Simulation summary

Within r2SCAN+rVV10, orthorhombic Y2TiO5 in Pnma is found to have a bulk elastic modulus of 151 GPa.

Ga2GeSe in P-4m2 was studied in r2SCAN+rVV10, where its bulk elastic modulus equals 62 GPa.

Within DFT (PBEsol), monoclinic Ti4Zn2O in C2/m, no. 12 is found to have a bulk elastic modulus of 145 GPa.

Within r2SCAN meta-GGA, hexagonal RbAu4In6 in P-6m2, no. 187 is found to have a bulk elastic modulus of 64 GPa.

Within r2SCAN meta-GGA, monoclinic AgMg2InS4 in Cm, no. 8 is found to have a bulk elastic modulus of 55 GPa.

Sr5Ge2Bi in I4/mcm was studied in r2SCAN meta-GGA, where its bulk elastic modulus equals 33 GPa.

Within r2SCAN meta-GGA, eta-AuSn4 in Ccce is found to have a bulk elastic modulus of 61 GPa.

Within r2SCAN meta-GGA, orthorhombic Y3Ru2Ga9 in Immm, no. 71 is found to have a bulk elastic modulus of 111 GPa.